First-principles data

## Cs₄P₂Se₉ in C2/c, monoclinic
r²SCAN results
remark: with a line 83% as strong at 338 cm⁻¹
position of the strongest infrared absorption line: 466 cm⁻¹

## Zn₃TeSe₂ in Cc, monoclinic
r2SCAN's bands fitted to HSE06's (with spin-orbit coupling) results
Eg used (HSE06+SOC): 1.94 eV

## Sc₅Se₄ in I4/m, tetragonal, (110) facet
r²SCAN results
work function φ: 3.02 eV

## CdGa₄Sb₄S in R3m, rhombohedral
r2SCAN+rVV10 results
ΔHf: -0.31 eV per atom

## Sc4Ga2O in I4/mmm
Boltzmann equation in r2SCAN results
ratio of coherence conductivity κc to total lattice thermal conductivity κL at 300 K (BTE with the r2SCAN functional): 2.29 %
⟨Γ/ω⟩ (phonon BTE, r2SCAN, 300 K): 1.28 %

## LuPt₂B in P6₂22, hexagonal
isotropic Eliashberg theory in r2SCAN results
Tc (isotropic Migdal–Eliashberg): 0.0 K

## orthorhombic tellurium(VI) fluoride, (021) facet
r2SCAN+rVV10 results
surface energy σ: 0.13 J m-2

## wurtzite-stannite Ag₂HgGeS₄, carriers: holes, per-atom: 0.1
r²SCAN results
r2SCAN superconducting transition temperature at a doping of 0.1 holes per atom: 0.5 K
superconducting critical temperature Tc at a hole doping of 0.1 per atom (anisotropic theory, r2SCAN): 0.6 K
r2SCAN electron-phonon coupling constant λ at a doping of 0.1 holes per atom: 0.46
ω_log (r2SCAN, 0.1 holes/atom): 7.3 meV